- Pt16ZrBi [C2/m, #12]: GFN1-xTB (tight binding) (remark: without LO-TO splitting) highest zone-center phonon 159 cm⁻¹